* gaseous InMe2F, name: fluorodimethylindium: CCSD(T)//ωB97X-D3(BJ) (remark: not checked against measurements) vertical ionization energy 10.04 eV, adiabatic ionization energy 9.15 eV, adiabatic electron affinity 0.66 eV, anion vertical detachment energy 1.52 eV
* gaseous GeCl2(NMe2)2, name: dichlorobis(dimethylamino)germane: B2GP-PLYP-D3(BJ)//ωB97X-D3(BJ) (remark: not checked against measurements) vertical ionization energy 8.76 eV, adiabatic ionization energy 8.03 eV, adiabatic electron affinity 0.82 eV, anion vertical detachment energy 2.49 eV
* gaseous SiCl2(OiPr), name: dichloro(isopropoxo)silicon: CCSD(T)//ωB97X-D3(BJ) (remark: not checked against measurements) vertical ionization energy 8.39 eV, adiabatic ionization energy 7.02 eV, vertical electron affinity 1.36 eV, adiabatic electron affinity 2.59 eV, anion vertical detachment energy 3.56 eV
* gaseous TiF2(OH)2, name: difluorodihydroxotitanium: CCSD(T)//ωB97X-D3(BJ) (remark: not checked against measurements) vertical ionization energy 12.58 eV, adiabatic ionization energy 11.49 eV, vertical electron affinity -0.09 eV, adiabatic electron affinity 0.92 eV
* gaseous GeF2Cl2, name: dichlorodifluorogermane: r2SCAN-D4//ωB97X-D3(BJ) (remark: this method's mean absolute error is over its lab check's limit) vertical ionization energy 12.15 eV
* gaseous [LiCl]2, name: lithium chloride dimer: ωB97M-V//ωB97X-D3(BJ) (remark: not checked against measurements) vertical ionization energy 10.65 eV, adiabatic ionization energy 9.42 eV
* gaseous SiH3(NHtBu), name: (tert-butylamino)silane: B2GP-PLYP-D3(BJ)//ωB97X-D3(BJ) (remark: not checked against measurements) vertical ionization energy 8.79 eV, adiabatic ionization energy 8.31 eV
* gaseous WOI, name: iodooxotungsten: CCSD(T)//ωB97X-D3(BJ) (remark: not checked against measurements) vertical ionization energy 8.54 eV, adiabatic ionization energy 8.16 eV